compound & system & functional & result \\
\hline
pristine Al(100) after an uptake of 3.1 O atoms nm⁻² & recoil ejection of O from the surface, single trajectory, topmost O bonded to 3 Al atoms of the slab and given 10.07 eV of kinetic energy along the outward normal, 1.27 nm² supercell, T = 0 K & r2SCAN molecular dynamics & force pulling the O atom back toward the surface at 57.08 fs 0.58 eV/Å; force pulling the O atom back toward the surface at 71.85 fs 0.41 eV/Å; force pulling the O atom back toward the surface at 88.15 fs 0.22 eV/Å \\
pristine Ru(0001) after an uptake of 5.3 O atoms nm⁻² & recoil ejection of O from the surface, single trajectory, topmost O bonded to 3 Ru atoms of the slab and given 5.67 eV of kinetic energy along the outward normal, 0.76 nm² supercell, T = 0 K & r2SCAN molecular dynamics & force pulling the O atom back toward the surface at 6.82 fs 4.57 eV/Å; force pulling the O atom back toward the surface at 15.82 fs 2.60 eV/Å; force pulling the O atom back toward the surface at 29.09 fs 1.22 eV/Å; force pulling the O atom back toward the surface at 43.62 fs 0.50 eV/Å; force pulling the O atom back toward the surface at 64.62 fs 0.26 eV/Å \\